{"formula": "m-hafnium dioxide", "case": "Cu_i-Si_Hf pair, charge +2, spin 1/2, about C1 symmetry, nucleus: O with 1 Cu at 1.92 Å and 3 Hf at 2.13 to 2.17 Å, 1.92 Å from the atom with the most spin", "xc": "hybrid DFT (HSE06)", "principal ¹⁷O hyperfine value (smallest in size) [MHz]": -13.9, "principal ¹⁷O hyperfine value (middle in size) [MHz]": -14.1, "principal ¹⁷O hyperfine value (largest in size) [MHz]": -54.4, "core-polarization part of the isotropic ¹⁷O hyperfine coupling [MHz]": 10.4}
{"formula": "monoclinic zirconium oxide", "sg": "No. 14", "case": "N_O-C_O pair, charge +2, spin 1/2, on the O site with 3 Zr at a mean 2.09 Å and the O site with 3 Zr at a mean 2.09 Å, about C1 symmetry, nucleus: O with 3 Zr at 2.08 to 2.18 Å, 2.64 Å from the atom with the most spin", "xc": "hybrid DFT (HSE06)", "principal ¹⁷O hyperfine value (smallest in size) [MHz]": 0.83, "principal ¹⁷O hyperfine value (middle in size) [MHz]": 1.26, "principal ¹⁷O hyperfine value (largest in size) [MHz]": -5.95, "core-polarization part of the isotropic ¹⁷O hyperfine coupling [MHz]": 1.71}
{"formula": "α-aluminium oxide", "sg": "No. 167", "case": "Zn_Al-Ga_Al pair, charge +1, spin 1, about C1 symmetry, nucleus: O with 3 Al at 1.89 to 2.03 Å and 1 Zn at 2.23 Å, with the most spin", "xc": "hybrid DFT (HSE06)", "remark": "HSE06, which gave the structure, may spread the hole too far", "principal ¹⁷O hyperfine value (smallest in size) [MHz]": 29.4, "principal ¹⁷O hyperfine value (middle in size) [MHz]": 29.6, "principal ¹⁷O hyperfine value (largest in size) [MHz]": -116, "core-polarization part of the isotropic ¹⁷O hyperfine coupling [MHz]": 41.0}
{"formula": "alpha-quartz silicon dioxide", "sg": "No. 154", "case": "Na_i-Zr_Si pair, charge 0, spin 1/2, about C1 symmetry, nucleus: O with 1 Si at 1.58 Å, 1 Zr at 2.06 Å and 1 Na at 2.14 Å, 2.06 Å from the atom with the most spin", "xc": "hybrid DFT (HSE06)", "remark": "this charge is never the stable one", "principal ¹⁷O hyperfine value (smallest in size) [MHz]": -5.40, "principal ¹⁷O hyperfine value (middle in size) [MHz]": -6.61, "principal ¹⁷O hyperfine value (largest in size) [MHz]": -15.3, "core-polarization part of the isotropic ¹⁷O hyperfine coupling [MHz]": 1.57}
{"formula": "magnesia (MgO)", "case": "v_Mg-N_O pair, charge +1, spin 1, about Cs symmetry, nucleus: O with 5 Mg at 1.98 to 2.07 Å, 2.54 Å from the atom with the most spin, mean of 2 alike", "xc": "hybrid DFT (HSE06)", "principal ¹⁷O hyperfine value (smallest in size) [MHz]": -4.07, "principal ¹⁷O hyperfine value (middle in size) [MHz]": -4.31, "principal ¹⁷O hyperfine value (largest in size) [MHz]": -18.4, "core-polarization part of the isotropic ¹⁷O hyperfine coupling [MHz]": 3.72}
{"formula": "cubic yttrium(III) oxide", "case": "v_Y-F_O pair, charge -1, spin 1/2, on the Y site with 6 O at a mean 2.28 Å, about C1 symmetry, nucleus: O with 3 Y at 2.15 to 2.21 Å, 3.19 Å from the atom with the most spin", "xc": "hybrid DFT (HSE06)", "remark": "this charge is never the stable one", "principal ¹⁷O hyperfine value (smallest in size) [MHz]": 0.62, "principal ¹⁷O hyperfine value (middle in size) [MHz]": 0.84, "principal ¹⁷O hyperfine value (largest in size) [MHz]": -11.1, "core-polarization part of the isotropic ¹⁷O hyperfine coupling [MHz]": 3.30}
{"formula": "quartz-type germanium oxide", "case": "v_O-Al_Ge pair, charge 0, spin 1/2, about C1 symmetry, nucleus: O with 2 Ge at 1.73 to 1.77 Å, 1.77 Å from the atom with the most spin", "xc": "hybrid DFT (HSE06)", "principal ¹⁷O hyperfine value (smallest in size) [MHz]": -91.0, "principal ¹⁷O hyperfine value (middle in size) [MHz]": -91.6, "principal ¹⁷O hyperfine value (largest in size) [MHz]": -129, "core-polarization part of the isotropic ¹⁷O hyperfine coupling [MHz]": 7.93}
{"formula": "wurtzite ZnO", "sg": "P63mc", "case": "Ag on Zn's site next to Ga on Zn's site, charge +1, spin 1/2, about C1 symmetry, nucleus: O with 4 Zn at 1.97 to 2.02 Å, 3.04 Å from the atom with the most spin", "xc": "hybrid DFT (HSE06)", "principal ¹⁷O hyperfine value (smallest in size) [MHz]": -6.21, "principal ¹⁷O hyperfine value (middle in size) [MHz]": -6.24, "principal ¹⁷O hyperfine value (largest in size) [MHz]": -13.5, "core-polarization part of the isotropic ¹⁷O hyperfine coupling [MHz]": 1.77}
{"formula": "HfZrO4", "sg": "Pc", "case": "La on Zr's site next to Si on Hf's site, polar orthorhombic phase, Hf and Zr in alternate (001) planes, charge 0, spin 1/2, about C1 symmetry, nucleus: O with 1 Si at 1.70 Å, 2 Zr at 2.27 to 2.41 Å and 1 Hf at 2.71 Å, 2.59 Å from the atom with the most spin", "xc": "hybrid DFT (HSE06)", "remark": "a lower, rearranged state exists", "principal ¹⁷O hyperfine value (smallest in size) [MHz]": -0.34, "principal ¹⁷O hyperfine value (middle in size) [MHz]": -0.41, "principal ¹⁷O hyperfine value (largest in size) [MHz]": -11.2, "core-polarization part of the isotropic ¹⁷O hyperfine coupling [MHz]": 2.77}
{"formula": "hafnon (hafnium orthosilicate)", "case": "Ti_Hf-La_Hf pair, charge +1, spin 1, about C1 symmetry, nucleus: O with 1 Si at 1.65 Å and 2 Hf at 2.15 to 2.30 Å, 2.23 Å from the atom with the most spin", "xc": "hybrid DFT (HSE06)", "principal ¹⁷O hyperfine value (smallest in size) [MHz]": -0.60, "principal ¹⁷O hyperfine value (middle in size) [MHz]": -1.24, "principal ¹⁷O hyperfine value (largest in size) [MHz]": -76.9, "core-polarization part of the isotropic ¹⁷O hyperfine coupling [MHz]": 21.3}
{"formula": "rutile stannic oxide", "case": "C_O defect, charge +3, spin 1/2, about C1 symmetry, nucleus: O with 1 C at 1.37 Å and 2 Sn at 2.12 to 2.17 Å, 1.37 Å from the atom with the most spin", "xc": "hybrid DFT (HSE06)", "remark": "this charge is never the stable one; a lower, rearranged state exists", "principal ¹⁷O hyperfine value (smallest in size) [MHz]": 7.35, "principal ¹⁷O hyperfine value (middle in size) [MHz]": 8.72, "principal ¹⁷O hyperfine value (largest in size) [MHz]": -76.4, "core-polarization part of the isotropic ¹⁷O hyperfine coupling [MHz]": 23.1}